DFT results

Compound	Symmetry	Functional	Magnetization M [μB/atom]
CoNi3Cu2	P-3m1	r2SCAN	0.64
Eu5Pd2	C2/c	r2SCAN	5.24
Mn2NiSi	F-43m	r2SCAN	0.18
Zr2CoCuZn	P21/m	r2SCAN	0.00
KAgCeF6	P-3	r2SCAN	0.00
NaNiPaTe3	P21/m	r2SCAN+rVV10	0.01
Ba4In2P	I4/mmm	r2SCAN	0.04
YCo4B4	P42/nmc	r2SCAN	0.00